LDA run on KAg2PO3S in Cm, on the lattice of KNa2PO3S finished: theoretical smallest direct gap = 1.930 eV
DD-RSH-CAM+SOC run on Cu2GaScTe4 in I-4 finished: theoretical smallest direct gap = 1.814 eV
BLYP run on CsBrF2 in P6_3/mmc (remark: doubtful: it relaxed to a cell whose proportions differ from the given one's by over 8%) finished: theoretical smallest direct gap = 2.599 eV
HSE06 run on AgGa3As2Se2 in P-4m2 finished: theoretical smallest direct gap = 1.030 eV